{"formula": "lead dioxide", "sg": "I4_1/amd", "case": "under biaxial strain of +3% in the (100) plane, other dimensions fixed", "xc": "PBEsol", "calculated electronic band gap [eV]": 0.0, "measured": "unstrained PbO2 (β, P42/mnm): optical gap = 1.7 eV"}